formula & symmetry & case & theory & remark & result & lab value \\
\hline
MgZn₅Se₂Te₄ & P3m1 & biaxial ε_∥ = +1.2%, (0001) plane & PET-OMat-S (machine-learned potential) & - & energy relative to the unstrained cell 2.239 meV/atom; mean in-plane stress, positive in tension 1.036 GPa & - \\
TiWMn & I4mm & (110) biaxial strain, ε_∥ = +2%, ε_⊥ = 0 & SCAN & - & density of states within about 0.2 eV of the Fermi level 0.422 states/eV per atom; mean Fermi velocity 5.229 10⁵ m/s & - \\
CrB-type VB & Cmcm & - & AM05 & - & theoretical band gap 0.00 eV & band gap = 0 eV (metallic, no gap) \\
IrNi₄Ag₃ & P3m1 & - & r²SCAN & doubtful: it includes the strain energy of another functional's geometry & energy of formation 0.20 eV/atom & - \\
YLuSb & P4/nmm & - & PET-OMAD-S (machine-learned potential) & - & energy of formation -0.82 eV/atom & - \\
TiPd₂Ag₄ & C2/m & - & PET-OMat-S (machine-learned potential) & - & volume 16.7 Å³/atom & - \\
Ag₅PdAl₉ & R3 & - & HSE12s+SOC & - & theoretical band gap 0.00 eV & - \\
Sr₂MgAl₇ & P-4m2 & - & DFT-LDA & - & theoretical band gap 0.00 eV & - \\